DFT results

When Fr3SnBr5 [C2/c] is calculated with r2SCAN+rVV10, the formation energy from the elements is -1.6 eV/atom. We ran r2SCAN+rVV10 on I₆PdSn [P-31c] and found that its density is 5.79 g/cc, its energy relative to competing phases is 123 meV atom⁻¹, its atomisation energy per atom is 2.31 eV/atom and its density of states at the Fermi energy is 0.30 per eV per atom. When As₂NaRh₂ [I4/mmm] is calculated with r2SCAN+rVV10, the volume per atom is 19 Å^3/atom. When Cl₃CoTl [Pm-3m] is calculated with r2SCAN+U+rVV10, the maximum local magnetic moment is 2.63 μ_B, the μ_0M_s is 0.00 T and the E(lowest non-FM order) − E(FM) is -90 meV per magnetic atom. When USiB [P63/mmc] is calculated with r2SCAN, the volume per atom is 15 Å^3/atom. We ran HSEsol on chalcopyrite As₂CdSi and found that its formation energy from the elements is -0.2 eV/atom. In the lab, it shows a formation enthalpy of -74.5 kJ/mol. We ran PBE on L10 Ni2FeGa [I4/mmm] and found that its formation energy from the elements is -0.2 eV/atom. When GaLiO₄Si [I2₁2₁2₁] is calculated with r2SCAN, the formation energy from the elements is -2.6 eV/atom. We ran r2SCAN, from the Fermi surface on Al₃GaNb₂Zr₃ [P6₃/mcm] and found that its ⟨ħω_p⟩ is 2.57 eV. When ThCr2Si2-type SrCo2Si2 [I4/mmm] is calculated with r2SCAN, the magnetization M is 0.0 μB/atom. When BaHgK₂Sb₂ [Pmc2₁] is calculated with r2SCAN+rVV10, the calculated band-gap energy is 0.1 eV. We ran r2SCAN+rVV10 on BeNiTeU [P2₁/m] and found that its maximum local magnetic moment is 2.32 μ_B, its μ_0M_s is 0.00 T, its magnitude of the spin polarization at the Fermi level is 0.0 % and its E(lowest non-FM order) − E(FM) is -11 meV per magnetic atom. We ran r2SCAN on BiO₂ [C2/c] and found that its formation energy from the elements is -1.1 eV/atom. We ran PBE on Be₁₄Cu₃Y₂ [R3m] and found that its density is 4.00 g/cc, its atomisation energy per atom is 3.90 eV/atom and its density of states at the Fermi energy is 0.32 per eV per atom. We ran a fit to the RPA's screening (on r2SCAN's bands) on K4BeP2 [R-3m] and found that its reciprocal screening length is 1.09 Å⁻¹. When Ba₂GaPd₄Sn [Pmm2] is calculated with r2SCAN, the magnetization M is 0.0 μB/atom.